Computed values

amorphous InGaZnO4 cooled from the melt at 3 K/ps, O atom (bonded to 1 In, 1 Ga and 1 Zn at 1.87 to 2.09 Å), pristine, quenched model 5 by DFT-r2SCAN (remark: such values missed their lab check; a learned potential made the glass) => ¹⁷O NMR quadrupolar coupling parameter C_Q 2.86 MHz, electric field gradient asymmetry parameter 0.80